First-principles data

At the ωB97X-D3(BJ) level, gaseous AlH(OEt)⁺ (singlet, cation of: ethoxohydridoaluminium) shows a Al-H distance (center to ligand) of 1.541 Å, a Al-O distance of 1.591 Å and a H-Al-O angle of 179 degrees.